AlIr (space group Pm-3m), Ag substituting for Al by optB86b-vdW on r2SCAN geometries (remark: not checked against measurements; may not be converged with the cell's size) → Ag impurity formation energy, referenced to bulk Ag and bulk Al 2.34 eV